N3TaTiW (P-6, #174), on the lattice of TaWMoN3
functional: PBEsol
average nearest-neighbour interatomic distance: 2.061 angstrom
avg. NN distance at the Ti site (6 neighbors): 2.138 angstrom

ordered Ga0.5Al0.5P (R3m, #160), +2.4% shear strain between [0001] and [1-100]
functional: GFN1-xTB (tight binding)
lowest zone-center optical phonon frequency (negative if imaginary): 65.65 1/cm